Simulation summary

Formula & Space group & Theory & Ratio of coherence conductivity κc to total lattice thermal conductivity κL at room temperature (BTE with the r2SCAN functional) [%] & Average relative linewidth ⟨Γ/ω⟩ at room temperature from the r2SCAN phonon Boltzmann equation [%] \\
\hline
tetragonal ordered InSb0.75As0.25 & #121 & Boltzmann equation in r2SCAN+rVV10 & 1.00 & 1.30 \\